clean germanium (001) surface with a 2×1 reconstruction, reaction Si2H6(g) → Si2H5* + H* (dissociative adsorption) at neighbouring atoms of two dimers in one row (bare Ge and bare Ge), 2.56 nm² slab cell | RPBE//r2SCAN+rVV10 (remark: not checked against measurements) | adsorption energy of the reactant before it reacts (negative values mean binding) 0.24 eV | reaction energy relative to the separated reactants -0.52 eV
α-cristobalite SiO2(101) surface with 4.9 single silanol groups/nm², reaction O-SiH(NMe2)2* + Me2NNH2 → O-SiH(NMe2)(NHNMe2)* + HNMe2 (co-reactant's ligand exchange; following O-H* + SiH(NMe2)3 → O-SiH(NMe2)2* + HNMe2; the grafted Si is bonded to one O of the surface), periodic cell with a 1.63 nm² cross section | r2SCAN+rVV10 (remark: not checked against measurements) | ΔE_ads of the pre-reaction complex (negative when bound) -1.07 eV | reaction energy after byproduct desorption, relative to the separated reactants -0.03 eV | overall reaction energy at the most favourable site found (isolated reactants → isolated products) -0.21 eV | ΔE_rxn from separated reactants to products still adsorbed on the surface -0.75 eV | E_des of the gas-phase product 0.72 eV
Si0.5Ge0.5(100)-(2×1), with one Cl on each dimer atom, etch step (*Ge)SiCl3 + Cl(g) → *Ge• + SiCl4(g) (Cl• breaking the last Si-Ge back bond, from the Si side; once the site has reacted with 2 Cl2), at a site where one Si atom starts bonded to Cl at 2.07, Cl at 2.07, Cl at 2.09, Cl at 2.68, Ge at 2.55 Å, 1.22 nm² cell | r2SCAN+rVV10 (remark: not checked against measurements; includes the strain of a crowded layer; one random arrangement of the alloy; without the halogen atom's spin-orbit coupling) | ΔE_ads before reaction (negative if bound) -0.40 eV
hydrogen-terminated silicon (110) with one Si-H bond per top-layer atom, etch step (*Si)(*SiH)2Si(CH3) + HF(g) → (*Si)(*SiH)SiF(CH3) + *SiH2 (HF breaking the Si-Si chain bond), periodic slab with a lateral area of 1.25 nm² | rev-vdW-DF2//r2SCAN+rVV10 (remark: not checked against measurements) | ΔE_ads prior to reaction (< 0 when bound) -0.18 eV | reaction energy from separated reactants to product 0.28 eV | energy of reaction from isolated reactants to product at the most favorable site sampled 0.18 eV
bare monoclinic ZrO2(-111), reaction AlMe2(OiPr) → AlMe(OiPr)* + Me* (dissociative adsorption), 1.33 nm² cell | HSE06-D3(BJ)//r2SCAN+rVV10 (remark: not checked against measurements) | ΔE_ads of the pre-reaction complex (negative when bound) -3.47 eV | reaction energy relative to the separated reactants -3.20 eV | reaction energy referenced to the separated reactants, for the most favorable site found -3.28 eV
(001) surface of SnF4, ligand transfer F* + AlCl(CH3)2 → CH3* + AlFCl(CH3), which hands CH3 to a top Sn atom (originally bonded to 6 F), lateral cell area of 1.65 nm² | rev-vdW-DF2//r2SCAN+rVV10 (remark: not checked against measurements) | ΔE_ads before reaction (negative if bound) -0.70 eV | reaction energy ΔE = E(separated products) − E(separated reactants) -1.91 eV | reaction energy to the adsorbed products, referenced to the separated reactants, excluding desorption -2.82 eV | desorption energy of the volatile product 0.91 eV
H-covered Ge(001)-2×1, reaction Si3H8(g) + H* → Si2H5* + SiH4(g) (exchange with a surface group; the molecule's Si atom gives one of its own H atoms to the leaving group, and takes the surface's) at a surface Sn atom next to Ge, 2.56 nm² cell | ωB97M-V//r2SCAN+rVV10 (remark: not checked against measurements) | adsorption energy of the reactant before it reacts (negative values mean binding) -0.61 eV | net reaction energy including product desorption, from separated reactants to separated products -0.61 eV | reaction energy to the adsorbed product state, referenced to the separated reactants, before desorption -0.88 eV | desorption energy of the gas-phase product 0.26 eV
amorphous-phase AlOF, ligand transfer F* + Si(CH3)3(NMe2) → NMe2* + SiF(CH3)3, which hands NMe2 to a top Al atom (originally bonded to 4 F and 2 O), lateral cell area of 1.39 nm² | rev-vdW-DF2//r2SCAN+rVV10 (remark: not checked against measurements; one site of one small amorphous model; the starting site has a lower form) | ΔE_ads before reaction (negative if bound) -0.59 eV | reaction energy ΔE = E(separated products) − E(separated reactants) -0.32 eV | reaction energy to the adsorbed products, referenced to the separated reactants, excluding desorption -1.34 eV | desorption energy of the volatile product 1.01 eV